DFT results

[LC-ωPBE-D3(BJ)/SMD//B3LYP-D4] F⁻-mediated splitting of Si(OSiH3)2F-OSiH3 (SiO2 model cluster) at its Si–O bond under aqueous conditions, 3 further explicit waters, etchant at 1 mol/L, associative path (remark: this method missed its lab check; the change with temperature is unreliable): decadic logarithm of the Eyring–Polanyi rate per bond in s⁻¹ at 80 °C with etchant at 1 mol dm⁻³ = -1.4
[rev-vdW-DF2] the reaction SiCl2I2* → SiClI2* + Cl* on Ru/Si-terminated CsCl-type RuSi(110) (remark: this method missed its lab check; the path may rise further; it probably has a faster way to split; only an estimate, as no saddle converged; further bonds break past the saddle): activation energy from the adsorbed reactant = 0.09 eV, transition-state energy referenced to the vapour-phase reactant = -0.99 eV